{"compound": "reaction MoHCp(CO)* → MoH(CO)* + (Cp)* on Mo(110)", "method": "RPBE//rev-vdW-DF2", "remark": "this method puts whole depositions too far uphill", "ΔE of reaction with adsorbates at infinite separation [eV]": 0.66}
{"compound": "β-phase Si3N4 (0001) surface with areal densities of 6.0 NH2/nm² and 6.0 NH/nm²", "system": "gain peak (mostly the N-H stretch of hydrogen-bonded NH bonded to two Si; the lower in wavenumber of 2 such) in the infrared difference spectrum (after less before, reacting groups only, field normal to the surface, 20 cm-1 line width) of the step N-H* + Si(nPr)Cl3 → N-Si(nPr)Cl2* + HCl, slab model with a cell area of 1.5 nm²", "method": "r2SCAN+rVV10", "remark": "such values missed their lab check in r2SCAN+rVV10; the product may have lower forms", "harmonic normal-mode frequency [cm-1]": 3042}
{"compound": "alpha-cristobalite SiO2 (101) surface, single silanol coverage 4.9 /nm²", "system": "reaction O-H* + SiH4 → O-SiH3* + H2 (first ligand exchange), 1.63 nm² simulation cell", "method": "transition-state theory on ωB97M-V//r2SCAN+rVV10", "remark": "r2SCAN+rVV10 missed its lab check on barriers", "log10 of the number of barrier crossings per second per free site from the gas at 1 Torr, 100 °C": -17.7, "log10 of the number of barrier crossings per second per free site from the gas at 1 Torr, 200 °C": -13.5, "log10 of the number of barrier crossings per second per free site from the gas at 1 Torr, 300 °C": -10.7, "log10 of the number of barrier crossings per second per free site from the gas at 1 Torr, 400 °C": -8.7, "log10 of the rate coefficient in s⁻¹ for crossing the barrier out of the adsorbed state at 100 °C": -11.5, "log10 of the rate coefficient in s⁻¹ for crossing the barrier out of the adsorbed state at 200 °C": -6.8}
{"compound": "gaseous MgCp2⁻", "system": "doublet, anion of: bis(cyclopentadienyl)magnesium", "method": "ωB97X-D3(BJ)", "remark": "the ion is at best metastable", "E_ZPE [eV]": 4.481}
{"compound": "gas-phase reaction RuCl4 + CH3OH → Ru(CH3O)Cl3 + HCl", "method": "PW6B95-D3(BJ)//ωB97X-D3(BJ)", "remark": "the same calculation in ωB97M-V missed its lab check on activation energies; the saddle lies below the separated products; a ground state's spin is unsure", "activation enthalpy ΔH‡ at 298 K for the singlet pathway from isolated reactants [kJ/mol]": 20.7}
{"compound": "C out-diffusion at the Ni/Si-terminated NiSi(111) surface", "system": "axes b < a < c, 1.3 C atoms/nm², from its most stable site up to 2.15 Å deep to that on the surface", "method": "r2SCAN+rVV10 + harmonic transition-state theory on rescaled rev-vdW-DF2 geometries and vibrations", "remark": "not checked against measurements; a host atom moved far off its site; the saddle leads to a state with a displaced host atom", "log10 k (k in s⁻¹) at 200 °C": 4.6, "log10 k (k in s⁻¹) at 300 °C": 6.1, "log10 k (k in s⁻¹) at 400 °C": 7.1}
{"compound": "diamond cubic silicon", "system": "C_i, charge -1, spin 1/2, about Cs symmetry, nucleus: Si with 1 C at 1.80 Å and 3 Si at 2.33 to 2.44 Å, 3.02 Å from the atom with the most spin", "method": "r2SCAN on HSE06 geometries", "remark": "the isotropic part lacks core polarization", "isotropic hyperfine interaction with the ²⁹Si nucleus [MHz]": -69.7, "anisotropic HF interaction constant b for ²⁹Si (defined by A∥ = a + 2b) [MHz]": -1.15}
{"compound": "gaseous SiH3(Me-amd)", "system": "name: (N,N'-dimethylacetamidinato)silane", "method": "B2GP-PLYP-D3(BJ)//ωB97X-D3(BJ)", "remark": "not checked against measurements; the ion is at best metastable; a dipole-bound anion wouldn't show in this basis", "adiabatic electron affinity (AEA) [eV]": -0.80}
{"compound": "monoclinic HfO2", "space_group": "P21/c", "system": "interstitial N, charge 0, at a 3-fold site of O, C1 symmetry, local vibrational mode: the only one, mainly a stretch of O-N", "method": "HSE06 at r2SCAN's lattice", "remark": "its lab check passed, but had no case like this", "mode frequency (harmonic) [cm-1]": 1078}
{"compound": "gaseous Mg(allyl)2⁻", "system": "doublet, rearranged, anion of: bis(allyl)magnesium", "method": "ωB97X-D3(BJ)", "d_min(Mg–C) [Å]": 2.192}
{"compound": "clean W(110)", "system": "reaction Zr(NMe2)4 → C8H23N4Zr* + H* (by C-H scission; Zr(NMe2)4 = tetrakis(dimethylamido)zirconium) at a full inhibitor layer of aniline (bound by aniline → C6H6N* + ½ H2; 2.0 per nm²), in-plane cell area 1.48 nm², pressure of the gas 10 Pa", "method": "transition-state theory on r2SCAN+rVV10", "remark": "not checked against measurements; its electronic state is in doubt; with estimated vibrations", "Arrhenius activation energy E_a with the adsorbed state as initial state, T = 250 °C [eV]": 0.31, "log10 of the first-order pre-exponential factor for reaction of the adsorbed species in s⁻¹ at 250 °C": 8.0, "log10 of the forward rate constant from the adsorbed state (s⁻¹) at 250 °C": 4.9}
{"compound": "wurtzite AlN co-doped with Zn (8.33% of cation sites) and Ti (8.33% of cation sites)", "system": "(0001) film, in-plane biaxial strain +1%, a single quasi-random Al40Zn4Ti4N48 configuration", "method": "HSE06 on r2SCAN+rVV10 geometries", "remark": "this method missed its lab check", "computed band gap (counting any defect levels) [eV]": 2.9}
{"compound": "amorphous Ta2O5 with 4.7 OH/nm²", "system": "full inhibitor layer of pyridine (bound by pyridine → pyridine*), A = 1.27 nm², θ = 1.6 molecules nm⁻²", "method": "transition-state theory on rev-vdW-DF2//r2SCAN+rVV10", "remark": "r2SCAN+rVV10 missed its lab check on layers' densities and losses; one more molecule would fit; one patch of a glass that a learned potential made; the slab has a lower form", "common logarithm of k_des in s⁻¹ for the molecularly adsorbed species leaving intact at 150 °C": 4.7, "common logarithm of k_des in s⁻¹ for the molecularly adsorbed species leaving intact at 250 °C": 7.1, "common logarithm of k_des in s⁻¹ for the molecularly adsorbed species leaving intact at 350 °C": 8.7, "common logarithm of k_des in s⁻¹ for the molecularly adsorbed species leaving intact at 450 °C": 9.8}
{"compound": "BeO", "space_group": "P63mc", "system": "slip by 1/3[-12-10] on (10-10), between atomic planes 0.78 Å apart, between its closer planes", "method": "r2SCAN", "remark": "not checked against measurements", "unstable stacking fault energy γ_usf with in-plane relaxation also allowed [mJ/m²]": 2369, "normalised shear displacement at the peak of the γ-line, relaxed laterally and along the normal": 0.5}
{"compound": "antipolar orthorhombic (Pbca) Hf0.5Zr0.5O2 with Ti on 6.25% of the cation sites", "system": "clamped to the polar phase's (111) plane at 0% biaxial strain, in its own lowest orientation, one quasi-random Hf15Zr15Ti2O64 cell", "method": "PBEsol", "remark": "not checked against measurements", "minimum pseudocubic lattice parameter [Å]": 4.995, "intermediate axis length of the pseudocubic unit cell [Å]": 5.046, "longest pseudocubic axis [Å]": 5.224}
{"compound": "ZrO2:La (Pca2₁, 6.25% cation-site substitution, 1.56% of O sites vacant for charge balance)", "system": "(001) film, -2% biaxial strain, Zr30La2O63 SQS cell, single domain, axis 1 = long axis, axis 3 ∥ P (fluorite reference)", "method": "r2SCAN", "remark": "not checked against measurements", "piezoelectric constant e31 [C/m2]": -1.06, "piezoelectric constant e32 [C/m2]": -2.09, "piezoelectric constant e15 [C/m2]": -0.09, "piezoelectric constant e24 [C/m2]": 0.83}
{"compound": "bare Cu(111)", "system": "reaction [C6H13S]* + HfCp(NMe2)3 → NMe2* + [C6H13S]Hf(C5H5)(NMe2)2 (HfCp(NMe2)3 = (cyclopentadienyl)tris(dimethylamido)hafnium) at a full inhibitor layer of hexanethiol (bound by HexSH → C6H13S* + ½ H2; 6.1 per nm²), less one molecule per cell,, 1.48 nm² cell, gas at 10 Pa", "method": "transition-state theory on optB88-vdW//r2SCAN+rVV10", "remark": "not checked against measurements; a lower path may exist; a surface atom is drawn up, over an unknown barrier; an inhibitor lifts off the surface, over an unknown barrier; from a constrained structure, not a true saddle; with estimated vibrations", "log10 of the forward rate constant from the adsorbed state (s⁻¹) at 250 °C": -40.1}
{"compound": "clean Si0.25Ge0.75(001)-2×1", "system": "band of the Si-H stretch of SiH3 bonded to Si (the higher in wavenumber of 2 such; one mode per cell) at the reacting site after the step Si2H6(g) → Si2H5* + H* (at the two atoms of one dimer (bare Si and bare Si)), slab model with a cell area of 2.5 nm²", "method": "PBEsol", "remark": "not checked against measurements; the product may have lower forms", "surface-normal component of the infrared intensity per cell [km/mol]": 8.1}
{"compound": "a 2-atom W cluster on bare AlN(10-10)", "system": "lowest form found, unreacted with the surface", "method": "rev-vdW-DF2", "remark": "the same calculation in r2SCAN+rVV10 missed its lab check", "energy gain per atom on clustering of isolated adatoms (positive if clustering is favorable) [eV]": 1.64, "E_(N−1) + E_1 − E_N (adsorbed clusters and isolated adatom) [eV]": 3.28, "energy per atom relative to the bulk metal [eV]": 3.34, "mean adsorption energy per atom relative to free atoms (positive = exothermic) [eV]": 5.39}
{"compound": "clean TiN(100)", "system": "reaction Ru(EtCp)2 → C14H17Ru* + H* (by C-H scission, with the H going to the surface's N; Ru(EtCp)2 = bis(ethylcyclopentadienyl)ruthenium), 1.16 nm² periodic slab model", "method": "RPBE//r2SCAN+rVV10", "remark": "not checked against measurements", "ΔE_r for forming the adsorbed products from the non-interacting reactants [eV]": 1.93}
{"compound": "In-Ga-Zn-O in the amorphous phase, cation composition In:Ga:Zn = 3:1:1", "method": "HSE06", "remark": "a learned potential made the glass; this method's gaps are too narrow, to judge by measurements; larger cells give narrower gaps", "computed electronic band gap, tail states included [eV]": 2.22}
{"compound": "[GaCl2(OH)(H2O)2] in water", "system": "five-coordinate TBP, S = 0", "method": "B3LYP-D4/C-PCM with no outer waters", "Ga-Cl distance [Å]": 2.228, "Ga–OH distance [Å]": 1.837, "shortest bond distance between gallium and an aqua ligand [Å]": 2.135, "maximum Ga–O(water) bond length [Å]": 2.175}
{"compound": "H interstitial in amorphous In-Zn-O (In:Zn = 1:3)", "system": "model 5 (153 atoms/cell)", "method": "r2SCAN", "remark": "a learned potential made the glass; not checked against measurements; the RPA puts such levels lower in energy", "depth of the (+1/-1) level below the conduction band edge with each charge state at its most stable site and only the hydride counted at -1 [eV]": -1.40, "defect level +1/-1 below E_C (positive = below the CBM), with each charge state at its minimum-energy site [eV]": -1.00}
{"compound": "melt-quenched amorphous InGaZnO4 (quench rate 3 K/ps)", "system": "O atom (bonded to 1 In, 1 Ga and 1 Zn; to 2 In, 1 Ga and 1 Zn without the defect; 2.87 Å from the defect) at an O vacancy holding two H (charge +2; as one H on metal and a hydroxyl; the missing O was bonded to 1 In, 1 Ga and 1 Zn; nearest metals In at 2.0 Å, Ga at 2.0 Å, Zn at 2.5 Å, Zn at 2.9 Å and Ga at 2.9 Å)", "method": "r2SCAN", "remark": "not checked against measurements; a learned potential made the glass; without the cell's charged background, about 0.2 eV higher per unit of positive charge; with the core hole its sign may differ", "initial-state O 1s core-level shift (CLS) from the mean O binding energy in the defect-free film [eV]": 0.56, "ΔE_B(O 1s, initial state) with respect to the same site in the defect-free cell [eV]": 0.17}